{"formula": "tetragonal Mn₄PbSc₄Si₃", "sg": "I4mm", "case": "spins alternating (101) planes", "xc": "DFT-HSE06", "net magnetization [μB per atom]": 0.00}
{"formula": "orthorhombic Co₂La₂Mg", "sg": "Cmmm", "case": "+2.4% uniaxial strain along [001]", "xc": "DFT-PBEsol", "net magnetization [μB per atom]": 0.29}
{"formula": "cubic CoHfPtZr", "sg": "F4̄3m", "xc": "optB88-vdW", "net magnetization [μB per atom]": 0.13}
{"formula": "rhombohedral C₂Cu₃Fe₃", "sg": "R32", "xc": "DFT-PBEsol", "net magnetization [μB per atom]": 0.47}
{"formula": "tetragonal MgMnSe₂", "sg": "P4̄m2", "case": "at 3 GPa", "xc": "DFT-PBEsol", "net magnetization [μB per atom]": 1.25}
{"formula": "Fe3Pd4", "sg": "C2/m", "xc": "HSE12s", "net magnetization [μB per atom]": 1.62}
{"formula": "orthorhombic NpPt", "sg": "Cmcm", "xc": "DFT-PBEsol", "net magnetization [μB per atom]": 1.95}
{"formula": "PVO4", "sg": "Cmcm", "xc": "DFT-HSE06", "net magnetization [μB per atom]": 0.33}
{"formula": "FeRh4AuGa2", "sg": "P4/mmm", "case": "on the lattice of FeRh4CuGa2", "xc": "MGGAC", "net magnetization [μB per atom]": 0.62}
{"formula": "orthorhombic CoIrSr", "sg": "Imma", "xc": "PBEsol+SOC", "net magnetization [μB per atom]": 0.51}
{"formula": "rhombohedral Br₃Mn", "sg": "R3̄", "case": "spins alternating (10-10) planes", "xc": "DFT-HSE06", "net magnetization [μB per atom]": 0.00}
{"formula": "Co2Pd2Pt", "sg": "I4mm", "case": "on the lattice of Co2Pd2Ni", "xc": "DFT (LDA)", "net magnetization [μB per atom]": 0.77}
{"formula": "monoclinic CuF₂O₃W", "sg": "P2₁/m", "case": "at 16 GPa", "xc": "DFT-PBEsol", "net magnetization [μB per atom]": 0.14}
{"formula": "tetragonal Co₂MnPd₂", "sg": "I4mm", "xc": "HISS", "net magnetization [μB per atom]": 1.69}
{"formula": "triclinic Br₃ClFeNa", "sg": "P1", "case": "on the lattice of AgFeClBr3", "xc": "DFT-r2SCAN", "net magnetization [μB per atom]": 0.00}
{"formula": "orthorhombic Co₅W", "sg": "Cmmm", "case": "on the lattice of MnCo5", "xc": "DFT-r2SCAN", "net magnetization [μB per atom]": 0.92}
{"formula": "monoclinic CrPd₂Te₄", "sg": "C2/m", "case": "spins up-up-down-down", "xc": "DFT-PBEsol", "net magnetization [μB per atom]": 0.00}
{"formula": "orthorhombic Fe₄Ni₂PdPt", "sg": "Cmmm", "case": "at 2.5 GPa", "xc": "DFT-HSE06", "net magnetization [μB per atom]": 1.82}
{"formula": "rhombohedral Ca₃MnNiO₆", "sg": "R3̄c", "case": "-3.6% biaxial strain in the (11-20) plane, other dimensions held", "xc": "DFT-PBEsol", "remark": "not the ground state", "net magnetization [μB per atom]": 0.45}
{"formula": "AlB2-type CrB2", "sg": "P6/mmm", "case": "+1% uniaxial strain along [0001]", "xc": "rVV10", "net magnetization [μB per atom]": 0.00}
{"formula": "orthorhombic C₂MnY", "sg": "Cmcm", "case": "spins 90° spiral", "xc": "DFT-PBEsol", "net magnetization [μB per atom]": 0.00}
{"formula": "MnBiO3", "sg": "Pm-3m", "measured": "MnBiO3 (phase not stated): saturation moment per atom 0.72 μB (polycrystal, bulk)", "xc": "TASK", "net magnetization [μB per atom]": 0.80}
{"formula": "rhombohedral CdF₆Ir", "sg": "R3̄", "xc": "DFT (LDA)", "remark": "doubtful: the smearing may have much effect on the result", "net magnetization [μB per atom]": 0.11}
{"formula": "tetragonal Ag₂EuSi₂", "sg": "I4/mmm", "xc": "MS-PBEl", "net magnetization [μB per atom]": 1.36}
{"formula": "cubic CoMo₁₅", "sg": "Pm3̄m", "xc": "DFT (LDA)", "net magnetization [μB per atom]": 0.09}
{"formula": "rhombohedral Co₃Ni", "sg": "R3̄m", "xc": "DFT-r2SCAN", "net magnetization [μB per atom]": 1.51}
{"formula": "orthorhombic Cu₄MnPd₃", "sg": "Immm", "xc": "BEEF-vdW", "net magnetization [μB per atom]": 0.56}
{"formula": "monoclinic Al₆Co₂Ir₃Ni", "sg": "Pm", "xc": "DFT-r2SCAN", "net magnetization [μB per atom]": 0.14}
{"formula": "tetragonal B₂FeMo₂", "sg": "P4/mbm", "xc": "WC", "net magnetization [μB per atom]": 0.36}
{"formula": "tetragonal IrMn", "sg": "P4/mmm", "case": "+1% biaxial strain in the (001) plane", "xc": "LDA (VWN)", "net magnetization [μB per atom]": 0.00}
{"formula": "tetragonal CMn₂Si₂Ti₂", "sg": "I4/mmm", "xc": "DFT (LDA)", "net magnetization [μB per atom]": 0.24}
{"formula": "tetragonal Cd₅FeY", "sg": "P4/mmm", "xc": "HSE12", "remark": "not the ground state", "net magnetization [μB per atom]": 0.00}